Simulation summary

α-quartz silicon(IV) oxide [P3221, no. 154], As_Si-P_Si associate, charge +1, spin 1/2, about C1 symmetry, nucleus: O with 1 Si at 1.65 Å and 1 As at 1.78 Å, 1.78 Å from the atom with the most spin
functional: DD-PBE0 on HSE06 geometries
remark: this charge is never the stable one
¹⁷O hyperfine coupling (Axx + Ayy + Azz)/3: -66.4 MHz
electron–nuclear dipolar coupling constant T for ¹⁷O (A∥ = A_iso + 2T): -44.0 MHz
eQV_zz/h at the ¹⁷O nucleus: -6.73 MHz
atomic spin population (Voronoi partitioning): 0.238 electrons

orthorhombic hafnium(IV) oxide [Pca21, no. 29], Si_Hf defect, charge +1, spin 1/2, about C1 symmetry, nucleus: O with 1 Si at 1.87 Å and 2 Hf at 2.10 to 2.23 Å, 2.23 Å from the atom with the most spin
functional: r²SCAN on HSE06 geometries
remark: the electron may be partly the host's own; in a test radical the isotropic part was over 25% off the all-electron value
¹⁷O hyperfine coupling (Axx + Ayy + Azz)/3: -59.5 MHz
electron–nuclear dipolar coupling constant T for ¹⁷O (A∥ = A_iso + 2T): -43.8 MHz